| Compound | Symmetry | System | experimental value | Theory | Remark | Work function φ [eV] |
|---|---|---|---|---|---|---|
| Bi1 Sb3 Te6 | - | Te-site P (site 5 of 6) in a sheet, substitution level 1/12 | - | GGA-PBEsol | doubtful | 5.02 |
| YMnSi | P4/nmm | (100) surface, 5.8 Å film | - | GGA-PBEsol | - | 3.37 |
| MnFeNi2 | I-4m2 | (100) surface, 5.3 Å film | - | GGA-PBE | - | 4.44 |
| As1 Fe1 Li1 | - | (100)-cut slab, thickness: approx. 8 Å | - | LDA | - | 4.06 |
| F4 Pd1 (100) surface | No. 109 | t$_{film}$ = 9.9 Å | - | GGA-PBE | - | 8.57 |
| AuPt | P4/mmm | (110) surface, 5.9 Å film | - | GGA-PBEsol | - | 5.66 |
| Co1 Cu1 (100) surface | No. 12 | t$_{film}$ = 12.1 Å | - | AM05 | - | 4.77 |
| Ru3 Sb1 (111) surface | No. 221 | t$_{film}$ = 9.0 Å | - | r²SCAN | - | 4.49 |
| GeBiSbSe4 | - | Sn substituting for Sb in a sheet, 1 in 4 | - | GGA-PBEsol | doubtful | 5.47 |
| C3 Nb1 Ta1 V1 (010) surface | No. 44 | t$_{film}$ = 6.6 Å | - | LDA | - | 3.89 |
| Nb1 Pd1 Y1 (110) surface | No. 107 | t$_{film}$ = 11.4 Å | - | GGA-PBEsol | - | 3.59 |
| Ir1 Ru1 (11-20) surface | No. 187 | t$_{film}$ = 9.6 Å | - | GGA-PBE | - | 4.73 |
| Ni1 Pt1 Si1 (110) surface | No. 216 | t$_{film}$ = 9.7 Å | - | GGA-PBEsol | - | 5.13 |
| Hf1 Se1 Si1 (100) surface | No. 129 | t$_{film}$ = 8.9 Å | - | HSE | doubtful: the k-mesh, or the interpolation on it, may be too coarse | 4.69 |
| face-centered cubic Pt (001) surface | - | t$_{film}$ = 11.9 Å | Pt (fcc, Fm-3m): work function = 5.65 eV (polycrystal) | GGA-PBE | - | 5.68 |
| Ir1 Pt4 (001) surface | No. 87 | t$_{film}$ = 3.9 Å | - | LDA | - | 6.03 |
| Al2 Pd1 (311) surface | No. 225 | t$_{film}$ = 3.6 Å | - | GGA-PBEsol | - | 4.24 |
| Ir1 S1 Sb1 (100) surface | No. 31 | t$_{film}$ = 7.7 Å | - | LDA | - | 5.17 |
| ScTaPd2Sn2 | R3m | (11-20) surface, 8.9 Å film | - | GGA-PBE | - | 4.20 |
| PdAg3 | - | (100) film, about 10 Å thick | - | r²SCAN | - | 4.44 |
| C1 Ge2 Si2 Sn1 (010) surface | No. 44 | t$_{film}$ = 5.8 Å | - | vdW-DF-cx | - | 4.80 |
| Co1 Ni2 Pt2 (010) surface | No. 44 | t$_{film}$ = 3.6 Å | - | GGA-PBEsol | - | 5.08 |
| P2 Zr1 (010) surface | No. 62 | t$_{film}$ = 7.0 Å | - | RPBE | - | 4.16 |
| Nb1 Si4 Ti1 (010) surface | No. 38 | t$_{film}$ = 7.0 Å | - | PBE+D2 | - | 4.57 |
| cubic AlSb (110) surface | - | t$_{film}$ = 6.6 Å | work function = 4.86 eV (single crystal, (110) face, p-type, cleaved facet) | PBEsol+D3 | - | 4.80 |
| ZrTa2C3 | P-3m1 | (11-20) surface, 9.6 Å film | - | r²SCAN | - | 3.61 |
| Nb1 Re1 Si1 (10-10) surface | No. 189 | t$_{film}$ = 17.8 Å | - | RPBE | - | 4.03 |
| La1 Sb1 Te1 (100) surface | No. 129 | t$_{film}$ = 6.5 Å | - | GGA-PBEsol | - | 4.30 |
| gamma-P$_{3}$N$_{5}$ (100) surface | No. 44 | t$_{film}$ = 6.5 Å | - | r²SCAN | - | 6.76 |
| Al4 Ni1 Ti1 (010) surface | No. 38 | t$_{film}$ = 7.8 Å | - | LDA | - | 4.15 |
| Se6 Sn1 Ta2 | No. 12 | two-dimensional (2D) nanosheet, 1-layer slab | - | LDA | - | 5.56 |
| Cu1 Te1 | - | two-dimensional (2D) nanosheet | - | GGA-PBE | - | 4.50 |